r2SCAN-D4/SMD//B3LYP-D4 gives the H3PO4-promoted aqueous-phase hydrolysis of the Si-O linkage in the Si(OSiH3)F2-OSiH3 cluster representing SiO2 (3 further explicit waters, etchant at 1 mol/L, associative path) (remark: this method missed its lab check) a Gibbs free energy of the fourth transition state (Si-O bond cleavage) relative to the separated reactants at 25 °C of 50.3 kJ mol⁻¹. ωB97M-V/SMD//B3LYP-D4 predicts that aqueous-phase HF2⁻ attack cleaving the Ge–N linkage of the GeF3-NHGe(OH)3 cluster representing an oxidized germanium nitride surface (3 further explicit waters, etchant at 1 mol/L, associative path) (remark: this method missed its lab check) has a ΔG(TS4) relative to reactants at infinite separation, Ge-F forms, H transfer, 25 °C of -30.3 kJ mol⁻¹, a G_rel of the 4th intermediate (adduct, 25 °C, separated reactants as reference) of -90.9 kJ mol⁻¹, a G_rel of the fifth TS (2 H transfers) at 25 °C, referenced to the free reactants of -66.8 kJ mol⁻¹, a Gibbs free energy of the fifth intermediate (adduct) relative to the separated reactants at 25 °C of -89.8 kJ mol⁻¹, a Gibbs energy of the sixth transition state relative to the separated reactants (Ge-N breaks and H transfer, 25 °C) of -42.8 kJ/mol and a Gibbs free energy change from the separated reactants to the product complex at 25 °C of -113.0 kJ mol⁻¹. r2SCAN-D4/SMD//B3LYP-D4 gives the aqueous cleavage of the Ti-N bond of Ti(NH2)3-NHTi(NH2)3 (a cluster model of a nitrogen-rich nitride of Ti) by H2O2 (keeping its O-O bond) (3 further explicit waters, etchant at 1 mol/L, a path on which the metal first binds the new group) (remark: this method missed its lab check; includes the metal's uptake of water; the metal may hold too few waters; forms with a further bridge, which can be much lower, were left out) a Gibbs free energy of the fourth transition state (Ti-N bond cleavage) relative to the separated reactants at 25 °C of -455.6 kJ mol⁻¹. r2SCAN-D4/SMD//B3LYP-D4 predicts that aqueous Si-N scission with H3PO4 as the etching species (SiF3-N(CH3)2 cluster for SiCN) (3 further explicit waters, etchant at 1 mol/L, associative path) (remark: this method missed its lab check; no saddle was found, so a constrained structure stands in for it) has a Gibbs free energy of the fourth transition state (Si-N bond cleavage) relative to the separated reactants at 25 °C of -3.0 kJ mol⁻¹. PBE0-D3(BJ)/SMD//B3LYP-D4 gives the aqueous cleavage of the Si-C bond of SiF3-CH2SiH3 (a cluster model of SiC or SiCO) by NH2O⁻ (3 further explicit waters, etchant at 1 mol/L, associative path) (remark: this method missed its lab check) a ΔG‡ of TS4 (H transfer) measured from the separated reactants at 25 °C of 75.9 kJ mol⁻¹, a G_rel of the 4th intermediate (adduct, 25 °C, separated reactants as reference) of -16.2 kJ mol⁻¹, a Gibbs energy of the fifth transition state relative to the separated reactants (Si-C breaks and H transfer, 25 °C) of 45.6 kJ/mol and a Gibbs free energy change from the separated reactants to the product complex at 25 °C of -124.1 kJ mol⁻¹. LC-ωPBE-D3(BJ)/SMD//B3LYP-D4 predicts that the aqueous cleavage of the Si-O bond of SiF3-OSi(OH)3 (a cluster model of SiO2) by water (6 further explicit waters, in pure water, associative path) (remark: this method missed its lab check; the vibrations don't confirm a saddle) has a Gibbs free energy of the fourth transition state (Si-O bond cleavage) relative to the separated reactants at 25 °C of 18.6 kJ mol⁻¹. PBE0-D3(BJ)/SMD//B3LYP-D4 gives the aqueous cleavage of the Al-P bond of AlCl2(H2O)-PH2 (a cluster model of AlP) by H3PO4 (3 further explicit waters, etchant at 1 mol/L, a path on which the metal first binds the new group) (remark: this method missed its lab check; no saddle was found, so a constrained structure stands in for it; in ωB97M-V/SMD it lies below a neighboring minimum, so is no barrier from that side; includes the metal's uptake of water; the metal may hold too few waters) a Gibbs free energy of the fourth transition state (Al-P bond cleavage) relative to the separated reactants at 25 °C of -85.1 kJ mol⁻¹. ωB97M-V/SMD//B3LYP-D4 predicts that the aqueous-phase H2O + SiF3-SiF3 step cleaving the Si-Si bond (cluster representation of silicon) (3 further explicit waters, in pure water, associative path) (remark: this method missed its lab check; in ωB97M-V/SMD it lies below a neighboring minimum, so is no barrier from that side) has a ΔG‡ of TS4 (H transfer) measured from the separated reactants at 25 °C of -3.4 kJ mol⁻¹.